According to r2SCAN meta-GGA, a (31-40)-oriented surface of hexagonal KMo3Se3 (potassium molybdenum selenide) in P6_3/m has a surface energy σ of 0.2 J/m^2.
According to r2SCAN meta-GGA, a (211)-oriented surface of cubic V6CrSi (vanadium chromium silicide) in Pm-3 has a surface energy σ of 2.7 J/m^2.
According to RPBE, a (310)-oriented surface of monoclinic Pd5B2 (palladium boride) in C2/c has a surface energy σ of 1.2 J/m^2.
According to r2SCAN meta-GGA, a (101)-oriented surface of triclinic MnSc8Al7F48 (manganese scandium aluminum fluoride) in P-1 has a surface energy σ of 0.7 J/m^2.